Computed values

We ran revPBE+D3(BJ) on sodium carbonate (space group C2/m, #12) and found that its effective mass of electrons is 0.64 m₀.